Computed values

α-Al2O3 (space group R-3c), F on O's site next to Hf on Al's site, charge 0, atom: F with 2 Al at 1.82 to 1.86 Å, 1 Hf at 2.17 Å and 1 O at 2.31 Å, part of the defect by r2SCAN ΔSCF (remark: such values missed their lab check, which had only other elements) → F 1s BE shift referenced to the fluorine-on-oxygen defect with charge +1 -1.31 eV, initial-state component of the F 1s XPS chemical shift, referenced to fluorine substituting for oxygen in the +1 charge state -1.22 eV, final-state contribution to the F 1s core-level shift relative to F on the O site in charge state +1 -0.09 eV